DFT results

According to r2SCAN+rVV10, an Au(As) center in α-As2Te3 (C2/m, #12) (Wyckoff position 4i, 6-fold coordinated by Te, average bond length 2.87 Å) (remark: this charge state isn't settled) has a distance from the Au atom to its nearest neighbour, Te (charge +1) of 2.65 Å, a displacement of the Au atom from the lattice site (charge +1) of 0.17 Å, a distance from the Au atom to its nearest neighbour, Te (charge 0) of 2.65 Å, a displacement of the Au atom from the lattice site (charge 0) of 0.12 Å, a distance from the Au atom to its nearest neighbour, Te (charge -2) of 2.60 Å and a displacement of the Au atom from the lattice site (charge -2) of 1.38 Å.